DFT results

Crystal; Symmetry; System; Method; Remark; Result
TiWO4; Pc; -; GGA-PBE; -; ΔE_f -2.3 eV per atom
Cu2Cr3NbO8; P63mc; -; PBE+U; -; net magnetization 0.6 μ_B/atom
B3Al2NP4; Cm; -; PET-OMAD-S (machine-learned potential); without LO-TO splitting; maximum zone-center phonon frequency (no LO-TO splitting) 1948 cm^-1
La2ScAlO6; I4/m; +0.8% biaxial strain in the (001) plane; GGA-PBEsol; -; "cell length a 5.538 Å; c 7.813 Å; ρ 6.178 g/cm³; avg. NN distance r_NN 2.032 Å; minimum distance from Al to its nearest neighbors 1.872 Å; largest Al–ligand distance in the first coordination shell 1.933 Å"